First-principles data

hybrid DFT (HSE06) predicts that Ce on Ti's site in cubic SrTiO3 (Pm-3m) (remark: less sure for a partly filled d or f shell; the carriers may be the host's own; a charge may not be stable; the host's gap is unsure; not checked against measurements) has a (0/+2) CTL above the VBM of 0.62 eV and a (0/+2) CTL below the CBM of 2.71 eV.
DD-r²SCAN gives a defect pair of substitutional sulfur and substitutional carbon in Si (lowest formation energy configuration for each q) a (0/+1) CTL above the VBM of 0.41 eV, a pressure derivative of the (+1/0) level position above the valence-band maximum of -13 meV/GPa and a pressure derivative of the (+1/0) level depth below the conduction-band minimum of -4 meV/GPa.
r²SCAN+rVV10 gives H_ad–Ru_Mo complex, free-standing 2H-phase MoS2 single layer (remark: such values missed their lab check) a (0/+1) CTL above the VBM of 0.83 eV, a (0/+1) CTL below the CBM of 0.94 eV, a (+1/0) charge transition level relative to the vacuum level of -5.33 eV, a (-1/0) CTL above the VBM of 1.68 eV, a (-1/0) CTL below the CBM of 0.09 eV and a (0/-1) charge transition level relative to the vacuum level of -4.48 eV.
DFT (r2SCAN) gives Ti on Al's site in zinc-blende AlAs (F-43m) (in its lowest form at each charge) (remark: not checked against measurements) a (-1/0) CTL above the VBM of 1.54 eV, a pressure derivative of the (0/-1) level position above the valence-band maximum of 17 meV/GPa and a pressure derivative of the (0/-1) level depth below the conduction-band minimum of -37 meV/GPa.